Computed values

Calculations on C (carbon) in R-3m ((0001) biaxial strain, ε∥ = +1.6%, ε⊥ = 0) with DFT (LDA) yield a lowest optical phonon at the zone centre (negative if imaginary) of 32.14 cm⁻¹. With PET-MAD-S 1.6 (machine-learned potential), we obtain for a freestanding sheet of GaSBr (ε_biax = -0.5% in plane) a lowest optical phonon at the zone centre (negative if imaginary) of 50.15 cm⁻¹. With MACE-MPA-0 (machine-learned potential), we obtain for AlIn2N2As in Imm2 a lowest optical phonon at the zone centre (negative if imaginary) of 95.37 cm⁻¹. With SevenNet-l3i5 (machine-learned potential), we obtain for PbSrTi2O6 in Amm2 (on the lattice of BaSrTi2O6) a lowest optical phonon at the zone centre (negative if imaginary) of 24.10 cm⁻¹. Calculations on WO3 (tungstic oxide) in Cmcm (-3% uniaxial deformation along [100], cell otherwise fixed) with DFT-r2SCAN yield a lowest optical phonon at the zone centre (negative if imaginary) of -89.49 cm⁻¹. With DFT (LDA), we obtain for ordered Ga0.5Al0.5Sb in R3m a lowest optical phonon at the zone centre (negative if imaginary) of 46.69 cm⁻¹. Calculations on TiZrBa2O6 in Fm-3m (biaxially strained by -0.8% in the (110) plane) with DFT-PBEsol yield a lowest optical phonon at the zone centre (negative if imaginary) of 101.6 cm⁻¹, a mean electronic relative permittivity of 5.677 and a long-wavelength refractive index (mean over directions) of 2.383. With PET-OMat-S+D3(BJ) (machine-learned potential), we obtain for Al5PAs4 in I-4 (-3% biaxial strain in the (001) plane) a lowest optical phonon at the zone centre (negative if imaginary) of 109.2 cm⁻¹. With MACE-MPA-0 (machine-learned potential), we obtain for SnWO4 in P4/mmm a lowest optical phonon at the zone centre (negative if imaginary) of -112.1 cm⁻¹. Calculations on ZrTiCN in P4/mmm (+1.5% [100] uniaxial strain) with SevenNet-0 (machine-learned potential) yield a lowest optical phonon at the zone centre (negative if imaginary) of 157.3 cm⁻¹. With DFT-PBEsol, we obtain for wurtzite aluminum nitride in P63mc (-2.4% [11-20] uniaxial strain) a lowest optical phonon at the zone centre (negative if imaginary) of 227.3 cm⁻¹ and a mean electronic relative permittivity of 4.551. Experimentally, unstrained AlN (P63mc) has an electronic permittivity of 4.6. With CHGNet 0.3.0 (machine-learned potential), we obtain for AlAsO4 (aluminium arsenate) in I-4 a lowest optical phonon at the zone centre (negative if imaginary) of 114.0 cm⁻¹. Calculations on Mg2CaSb2 in P-3m1 (biaxially strained by -1.2% in the (10-10) plane) with DFT-PBEsol yield a lowest optical phonon at the zone centre (negative if imaginary) of 79.45 cm⁻¹. With Tersoff (force field), we obtain for ordered Si0.5Ge0.5 in Pmna (biaxially strained by -2% in the (001) plane) a lowest optical phonon at the zone centre (negative if imaginary) of 119.3 cm⁻¹. Calculations on GaBN2 in P-6m2 with DFT (LDA) yield a lowest optical phonon at the zone centre (negative if imaginary) of -231.8 cm⁻¹. Calculations on ReAsF in P-6m2 with rev-vdW-DF2 (remark: doubtful) yield a lowest optical phonon at the zone centre (negative if imaginary) of -293.2 cm⁻¹. Calculations on GaBAsSb in R3m (with the lattice vectors of InBAsSb) with DFT-PBE yield a lowest optical phonon at the zone centre (negative if imaginary) of 75.38 cm⁻¹. Calculations on FeZr2Hf in P4/mmm with PET-OMat-S (machine-learned potential) yield a lowest optical phonon at the zone centre (negative if imaginary) of 91.97 cm⁻¹. Calculations on SnGeSi2O8 in Cmm2 with MACE-MPA-0+D3(BJ) (machine-learned potential) yield a lowest optical phonon at the zone centre (negative if imaginary) of 173.5 cm⁻¹. Calculations on BiZn3PAs2 in P-6m2 with PET-MAD-S 1.6 (machine-learned potential) yield a lowest optical phonon at the zone centre (negative if imaginary) of -31.10 cm⁻¹. With DFT-PBEsol, we obtain for Co2Ta in Fd-3m a lowest optical phonon at the zone centre (negative if imaginary) of -63.64 cm⁻¹. With MACE-MPA-0 (machine-learned potential), we obtain for Co2IrTa in P4/mmm a lowest optical phonon at the zone centre (negative if imaginary) of 103.2 cm⁻¹. Calculations on SnGaMn6 in P-6m2 with PET-OMat-S (machine-learned potential) (remark: not the ground state) yield a lowest optical phonon at the zone centre (negative if imaginary) of 110.7 cm⁻¹. With AM05, we obtain for half-Heusler MgCuSb in F-43m a lowest optical phonon at the zone centre (negative if imaginary) of 170.7 cm⁻¹. With DFT-PBEsol, we obtain for hcp samarium in P63/mmc a lowest optical phonon at the zone centre (negative if imaginary) of 42.57 cm⁻¹. Calculations on AlInAsP in Pmm2 with PET-OMat-S (machine-learned potential) yield a lowest optical phonon at the zone centre (negative if imaginary) of 79.15 cm⁻¹. Calculations on AlB2-type magnesium diboride in P6/mmm (+1.5% [1-100] uniaxial strain) with PET-OMAD-S (machine-learned potential) yield a lowest optical phonon at the zone centre (negative if imaginary) of 322.7 cm⁻¹. Calculations on Sn2CaLi in F-43m with DFT-PBEsol yield a lowest optical phonon at the zone centre (negative if imaginary) of 65.26 cm⁻¹. Calculations on FeAu3 in C2/m with SevenNet-0 (machine-learned potential) (remark: doubtful: it relaxed to a cell whose proportions differ from the given one's by over 8%) yield a lowest optical phonon at the zone centre (negative if imaginary) of 24.59 cm⁻¹. With DFT-PBEsol, we obtain for ordered Ga0.5Al0.5As in Pmc21 a lowest optical phonon at the zone centre (negative if imaginary) of 55.06 cm⁻¹. With PBE+D3(BJ), we obtain for TeSe in P3221 (biaxially strained by +1.6% in the (0001) plane) a lowest optical phonon at the zone centre (negative if imaginary) of 41.26 cm⁻¹. Calculations on ordered InP0.6As0.4 in R3m with PET-OMat-S (machine-learned potential) yield a lowest optical phonon at the zone centre (negative if imaginary) of 35.23 cm⁻¹.